DFT results

compound	symmetry	case	functional	calculated gap between the highest occupied and lowest unoccupied levels [eV]
In3Ga2N5	I-4m2	O substituting for N (next to 4 Ga), 1 in 25	AM05	0.000